Computed values

formula  system  theory  minimum adsorbate–surface C–Co distance [Å]  C–O bond distance in the adsorbate [Å]
CO adsorbed on Co/Si-terminated CoSi(100) precovered with 3.4 CO per nm²  1.17 nm² cell  rev-vdW-DF2  1.76  1.15